TASK run on O on C's site with added H near the interface of nitrided SiO2 on the polar faces of 4H-SiC, 3.3 Å into the 4H-SiC from interface 1, the Si face, (0001), of 4H-SiC against nitrided SiO2 (remark: one site in one model; a metastable level in HSE06; the same calculation in HSE06 missed its lab check) finished: Fermi level above the 4H-SiC VBM at which charge states +3 and +2 have equal formation energy = 1.28 eV